r²SCAN+rVV10 gives K2TlSmI6 (R3) an electron effective mass for density of states calculations of 2.6 m_0, a conduction-band effective DOS at 300 K of 1.1e+20 per cm³, an energy difference between the first and second conduction bands of 0.11 eV, a mh* of 2.1 m_0, a hole DOS mass mdh of 3.2 m_0 and a valence band effective density of states Nv at 300 K of 1.4e+20 per cm³.